Simulation summary

Interstitial W in cristobalite-like GeSe2 [I-42d] was studied in r2SCAN+rVV10 (remark: the spin is unsure; a lower state may be missing), where its number of unpaired electrons in the -3 charge state equals 1, its number of unpaired electrons in the -4 charge state equals 0.0, its m_loc(W), q = +3, PAW-sphere projection equals 2.31 Bohr magnetons, its m_loc(W), q = +2, PAW-sphere projection equals 1.62 Bohr magnetons, its m_loc(W), q = +1, PAW-sphere projection equals 0.88 Bohr magnetons and its m_loc(W), q = -1, PAW-sphere projection equals 0.33 Bohr magnetons.
Within r2SCAN, the Li_Y defect in Al3YN4 [Cm] (chemically ordered alloy) is found to have a number of unpaired electrons in the +2 charge state of 0.0, a number of unpaired electrons in the +1 charge state of 1, a number of unpaired electrons in the 0 charge state of 0.0, a number of unpaired electrons in the -1 charge state of 1, a number of unpaired electrons in the -2 charge state of 0.0 and a m_loc(Li), q = +1, PAW-sphere projection of 0.01 Bohr magnetons.
Within r2SCAN+rVV10, the Ta_Bi defect in tellurobismuthite (dibismuth tritelluride) (remark: the spin is unsure) is found to have a number of unpaired electrons in the +2 charge state of 0.0, a number of unpaired electrons in the +1 charge state of 1, a number of unpaired electrons in the 0 charge state of 2, a m_loc(Ta), q = +1, PAW-sphere projection of 0.67 Bohr magnetons and a m_loc(Ta), q = 0, PAW-sphere projection of 1.16 Bohr magnetons.
Within r2SCAN, interstitial Mo in Al7BN8 [Cm] (an ordered alloy) (remark: the spin is unsure; a lower state may be missing) is found to have a number of unpaired electrons in the +5 charge state of 1, a number of unpaired electrons in the +3 charge state of 1, a number of unpaired electrons in the +2 charge state of 2, a number of unpaired electrons in the +1 charge state of 1, a number of unpaired electrons in the 0 charge state of 0.0 and a number of unpaired electrons in the -1 charge state of 1.
The Ta_i defect in silicon carbodiimide nitride (Si2CN4) [Aea2] was studied in r2SCAN (remark: the spin is unsure; a lower state may be missing), where its number of unpaired electrons in the -3 charge state equals 0.0, its m_loc(Ta), q = +4, PAW-sphere projection equals 0.59 Bohr magnetons and its m_loc(Ta), q = +2, PAW-sphere projection equals 0.67 Bohr magnetons.
Within r2SCAN, Ba on Al's site in luzonite Ga3AlAs4 [P-43m] (an ordered alloy) is found to have a number of unpaired electrons in the +1 charge state of 0.0, a number of unpaired electrons in the 0 charge state of 1, a number of unpaired electrons in the -1 charge state of 0.0 and a m_loc(Ba), q = 0, PAW-sphere projection of 0.04 Bohr magnetons.
Sn on Se's site in MgZnSe2 [P-4m2] (an ordered alloy) was studied in r2SCAN+rVV10 (remark: the spin is unsure), where its number of unpaired electrons in the +3 charge state equals 1, its number of unpaired electrons in the +1 charge state equals 1 and its number of unpaired electrons in the -1 charge state equals 1.
Within r2SCAN, K on Zn's site in cubic ZnSe is found to have a number of unpaired electrons in the +1 charge state of 0.0, a number of unpaired electrons in the 0 charge state of 1 and a number of unpaired electrons in the -1 charge state of 0.0.
Interstitial Ta in rhombohedral Bi2Se3 [R-3m] was studied in r2SCAN+rVV10 (remark: the spin is unsure; a lower state may be missing), where its number of unpaired electrons in the +5 charge state equals 0.0, its number of unpaired electrons in the +4 charge state equals 1, its number of unpaired electrons in the +3 charge state equals 2, its m_loc(Ta), q = +4, PAW-sphere projection equals 0.56 Bohr magnetons and its m_loc(Ta), q = +3, PAW-sphere projection equals 1.01 Bohr magnetons.
Interstitial K in B4C [Cm] was studied in r2SCAN (remark: a lower state may be missing), where its number of unpaired electrons in the +1 charge state equals 0.0, its number of unpaired electrons in the 0 charge state equals 1 and its m_loc(K), q = 0, PAW-sphere projection equals -0.01 Bohr magnetons.